{"compound": "cubic In2Sn", "space_group": "Fm-3m, no. 225", "system": "in the In2Ge lattice", "method": "r2SCAN", "avg. NN distance rNN [Å]": 2.956, "mean bond length between the Sn site and its 8 nearest neighbours [Å]": 2.956}
{"compound": "orthorhombic FeNi2B", "space_group": "Pnma, no. 62", "system": "(001)-plane biaxial strain: +0.5%", "method": "PBEsol", "near-Fermi-level density of states (DOS, window half-width ≈ 0.4 eV) [states/eV per atom]": 0.794, "degree of spin polarisation around EF [%]": -48.79, "maximum spin magnetic moment on a single atom [μ_B]": 2.290, "strain energy [meV per atom]": 0.502, "half-trace of the in-plane stress tensor (compression negative) [GPa]": 1.824}
{"compound": "rhombohedral PbZrN2", "space_group": "R-3m, no. 166", "system": "in the CaZrN2 lattice", "method": "r2SCAN", "elastic tensor component C33 [GPa]": 425.2, "elastic tensor component C44 [GPa]": 136.2, "ν_VRH": 0.289, "longitudinal sound speed in the polycrystalline material [km s⁻¹]": 6.413, "aggregate shear-wave velocity VS [km s⁻¹]": 3.495, "Debye temperature ΘD from the average sound velocity [K]": 490.1}
{"compound": "tetragonal UAsTe", "space_group": "P4/nmm, no. 129", "method": "PBEsol", "bulk modulus [GPa]": 84}
{"compound": "tetragonal PdFeCl4", "space_group": "I-4, no. 82", "system": "↑↓↑↓ spin order", "method": "rMS-RPBEl", "maximum spin magnetic moment on a single atom [μ_B]": 3.480}
{"compound": "cubic TaRuNi4", "space_group": "F-43m, no. 216", "method": "HISS", "net magnetic moment μ [μ_B/atom]": 0.69}
{"compound": "orthorhombic MnFe11Pt2Pd2", "space_group": "Amm2, no. 38", "system": "(100)-plane biaxial strain: -2.4%", "method": "PBEsol", "net magnetic moment μ [μ_B/atom]": 2.07}
{"compound": "triclinic C6H8Al2O4", "space_group": "P-1, no. 2", "system": "+2% [001] uniaxial strain, lateral dimensions fixed", "method": "GW (G0W0 from HSE06)", "calculated minimum direct band gap [eV]": 5.961}
{"compound": "orthorhombic Ti2Cu3Ga", "space_group": "Cmmm, no. 65", "method": "r2SCAN", "remark": "doubtful", "enthalpy of formation [eV atom⁻¹]": -0.13}
{"compound": "BaSrHg2Sb2", "space_group": "P-3m1", "system": "at 2 GPa", "method": "WC", "near-Fermi-level density of states (DOS, window half-width ≈ 0.2 eV) [states/eV per atom]": 0.313}
{"compound": "LaIrSbO6", "space_group": "P312", "system": "-4.5% biaxial strain in the (0001) plane", "method": "PBEsol", "near-Fermi-level density of states (DOS, window half-width ≈ 0.2 eV) [states/eV per atom]": 0.582, "degree of spin polarisation around EF [%]": -80.39, "maximum spin magnetic moment on a single atom [μ_B]": 0.612, "strain energy [meV per atom]": 44.30, "half-trace of the in-plane stress tensor (compression negative) [GPa]": -11.19}
{"compound": "In2Au2Sn", "space_group": "P3m1", "method": "MS0", "remark": "doubtful", "near-Fermi-level density of states (DOS, window half-width ≈ 0.2 eV) [states/eV per atom]": 0.419}
{"compound": "rhombohedral Al3MoC4", "space_group": "R-3m, no. 166", "method": "PBEsol", "atomic volume [A^3/atom]": 9.7}
{"compound": "monoclinic Mg2HfZrN4", "space_group": "P2/m, no. 10", "system": "(001)-plane biaxial strain: +1%", "method": "PET-OMAD-S+D3(BJ) (machine-learned potential)", "atomic volume [A^3/atom]": 11.1}
{"compound": "tetragonal CdSn4Se5", "space_group": "I4/m, no. 87", "method": "PBEsol", "atomic volume [A^3/atom]": 25.5}
{"compound": "cubic AuGeSb", "space_group": "F-43m, no. 216", "system": "+2% strain applied along the [110] axis", "method": "r2SCAN-L", "atomic volume [A^3/atom]": 24.0}